Simulation summary

Within r²SCAN, Ba2HgWO6 (space group I4/m) is found to have a magnetization M of 0.00 μ_B/atom. Within r²SCAN, RbHF2·H2O (space group Pc) is found to have a magnetization M of 0.00 μ_B/atom. Within GGA-PBE, AlRb$_2$F$_5$ (space group P4/mmm, No. 123) is found to have a magnetization M of 0.00 μ_B/atom. Within r²SCAN, AgTbBaS$_3$ (space group C2/m, No. 12) (remark: 4f moments left out) is found to have a magnetization M of 0.00 μ_B/atom. Within r²SCAN, GaCoLa$_2$O$_6$ (space group R$\bar{3}$, No. 148) is found to have a magnetization M of 0.00 μ_B/atom. Rh8P3 (space group Pm-3m) was studied in r²SCAN, where its magnetization M equals 0.00 μ_B/atom. Be$_3$W$_2$Si (space group P6$_3$/mmc, No. 194) was studied in r²SCAN, where its magnetization M equals 0.00 μ_B/atom. NbO$_2$ (space group Pbca, No. 61) was studied in r²SCAN, where its magnetization M equals 0.00 μ_B/atom. Within r²SCAN+rVV10, Mg3CdS4 (space group Pmmm) is found to have a magnetization M of 0.00 μ_B/atom. Within r²SCAN, Cu$_3$La$_3$As$_4$ (space group I$\bar{4}$3d, No. 220) is found to have a magnetization M of 0.00 μ_B/atom. MnCo$_4$Se$_4$ (space group P$\bar{4}$2m, No. 111) was studied in r²SCAN, where its magnetization M equals 0.56 μ_B/atom. RuPdTl$_2$Cl$_6$ (space group Fm$\bar{3}$m, No. 225) was studied in r²SCAN+rVV10 (remark: the magnetic order is undecided), where its magnetization M equals 0.06 μ_B/atom.